Calculated properties

Within DFT-r2SCAN, Ra2Mg16In intermetallic (R3m) is found to have a net spin moment of 0.0 μ_B/atom.
Within DFT-r2SCAN, MgLi2GeTe4 (I-42m) is found to have a compression modulus of 28 GPa.
Ca5Ir3O12 (P-62m) was studied in DFT-r2SCAN, where its E_f equals -2.2 eV per atom.
Within r2SCAN+rVV10, the (103) surface of BiOS (I4/mmm) is found to have a specific surface energy of 0.7 J/m^2.
As vacancy in Ga8As7P (F-43m) was studied in the study of a defect in DD-RSH-CAM (with r2SCAN's lattice and size correction), where its ΔE between deepest V_anion level and nearest band edge (DD-RSH-CAM) equals 0.07 eV.
Cu3GeS4 (I-42m) was studied in r2SCAN+rVV10, where its density ρ equals 4.58 g/cm³, its formation energy with respect to competing phases equals -17 meV per atom, its cohesive energy of the solid equals 4.03 eV per atom and its DOS at the Fermi level equals 0.57 per eV per atom.
Y6CoBi2 (P-62m) (no spin) was studied in DFT-r2SCAN, where its density ρ equals 6.69 g/cm³, its cohesive energy of the solid equals 4.29 eV per atom and its DOS at the Fermi level equals 1.338 per eV per atom.
Within DFT-r2SCAN, brookite TiO2 (Pbca) is found to have an optical dielectric constant calculated with r2SCAN of 6.37. Measurements on TiO2 (rutile, P42/mnm) find an electronic permittivity of 7.37 (weighted mean over directions).
Within DFT-HSE06, Ca3TeO6 (calcium orthotellurate) (R-3) is found to have a volume of 14 Å³ per atom.
Interstitial He in GdYO2 (P63/mmc) was studied in DFT-r2SCAN, where its interstitial helium binding energy equals -1.25 eV, its partial atomic volume of a single added He atom equals 3.6 Å³ and its change in total magnetic moment of the cell on adding one He atom equals 0.06 Bohr magnetons.
The N interstitial (N(i)) in yttrium carbide Y4C7 (P21/c) was studied in DFT-r2SCAN (remark: may include the filling of a band), where its interstitial nitrogen binding energy equals 1.09 eV.
Within DFT-r2SCAN, Sc2Au2Sn intermetallic (P4/mbm) is found to have a net spin moment of 0.0 μ_B/atom.
Within DFT-r2SCAN, the (10-2) surface plane of Mn4Al11 intermetallic (P-1) is found to have a specific surface energy of 1.5 J/m^2.
Within DFT-HSE06, wurtzite magnesium telluride (P63mc) is found to have a calculated band gap E_g of 3.3 eV. In experiments on it, the band gap is 3.49 eV (β, wurtzite, direct).
Bi2Ge2O7 (C2/m) was studied in DFT-r2SCAN, where its optical dielectric constant calculated with r2SCAN equals 4.36.
Within DFT-r2SCAN, the (001) surface of Pt5ZnSi (P4/mmm) is found to have a specific surface energy of 1.7 J/m^2.
Within DFT-r2SCAN, a neutral Bi vacancy in BiMgS2Br (C2/m) (Bi-rich) is found to have an E_f of 3.5 eV.
2H-vanadium diselenide (P63/mmc) was studied in r2SCAN+rVV10, where its max. atomic moment equals 1.05 Bohr magnetons, its volume magnetization μ_0M equals 0.00 T and its ferromagnetic stabilization energy relative to the lowest competing magnetic order equals -2 meV per magnetic atom.
Within r2SCAN+U, NiTeO4 (P21/c) is found to have a density ρ of 6.29 g/cm³ and a formation energy with respect to competing phases of -55 meV per atom.
Within DFT-r2SCAN, Y2Zn3 (Immm) is found to have a net spin moment of 0.0 μ_B/atom.
Within r2SCANh, Lu6In5SbO18 (P1) is found to have an E_f of -2.8 eV per atom.
Within the study of doping limits (r2SCAN, against HSE06's band edges), Ga2GeS (I-42d) is found to have an E_C − E_F at the n-type doping limit of 0.28 eV and a p-type Fermi-level pinning energy above the valence-band maximum of 0.21 eV.
Within DFT-HSE06, InHgPSe (R3m) is found to have a calculated band gap E_g of 0.6 eV.
Within DFT-r2SCAN, the (100) surface plane of vanadium molybdenum germanide VMo4Ge3 (I4/mcm) is found to have a r2SCAN molecular adsorption energy of NH3 of -1.02 eV.